Computed values

## monoclinic Cs₃CrCl₇ (P2₁/c)
DFT (r2SCAN) results
magnon energy bandwidth: 9.8 meV

## Ti6Mn5Co (Immm)
DFT (r2SCAN) results
magnon energy bandwidth: 654 meV

## tetragonal Ti₅Fe₄Pt (P4/mmm)
DFT (r2SCAN) results
magnon energy bandwidth: 622 meV

## tetragonal Zr₅Fe₄Zn (P4/mmm)
DFT (r2SCAN) results
remark: With all its spins parallel, the crystal lies 12 meV per spin above this order in r2SCAN, which is far less than in the model. So its spins don't follow the model, and none of these values can be relied on
magnon energy bandwidth: 395 meV
maximum spin-wave velocity: 38 km/s
spin-wave velocity along the slowest direction: 17 km/s

## tetragonal Ti₂Co₂Pd (P4/mbm)
DFT (r2SCAN) results
magnon energy bandwidth: 591 meV
maximum spin-wave velocity: 42 km/s

## monoclinic V₆O₁₃ (C2/m)
DFT (r2SCAN) results
magnon energy bandwidth: 942 meV
spin-wave exchange stiffness D: 209 meV Å²
Aex: 1.5 pJ/m

## samarium iron garnet (Sm₃Fe₅O₁₂)
DFT (r2SCAN) results
magnon energy bandwidth: 125 meV

## tetragonal Ti₂Co₂Pt (P4/mbm)
DFT (r2SCAN) results
magnon energy bandwidth: 1150 meV
maximum spin-wave velocity: 100 km/s

## tetragonal MgTiCo₂ (P4/mmm)
DFT (r2SCAN) results
magnon energy bandwidth: 421 meV
maximum spin-wave velocity: 100 km/s

## monoclinic Sc₂Co₂Ge (C2/c)
DFT (r2SCAN) results
magnon energy bandwidth: 1050 meV
maximum spin-wave velocity: 100 km/s

## Sm3FeAlS7 (P63)
DFT (r2SCAN) results
magnon energy bandwidth: 35 meV